Computed values

orthorhombic RbNiH (Cmcm) was studied in PBEsol+SOC, where its theoretical bandgap equals 0.00 eV.
Within r2SCAN+rVV10, monoclinic Y<sub>2</sub>Se<sub>3</sub> (P2<sub>1</sub>/m) (constrained to the Bi<sub>2</sub>Se<sub>3</sub> lattice) is found to have a theoretical direct gap E<sub>g</sub>,dir of 1.861 eV.
Within r2SCAN+SOC, hexagonal Ta<sub>2</sub>NbN<sub>3</sub> (P6<sub>3</sub>/mmc) is found to have an average volume per atom of 10.8 Å3/atom.
Within PBEsol+DMFT, tetragonal Ag<sub>2</sub>MnPbS<sub>4</sub> (I-42m) is found to have a long-time d-shell moment in the paramagnet (maximum over sites) of 3.777 Bohr magnetons and a maximum instantaneous local moment of a d shell of 3.947 Bohr magnetons.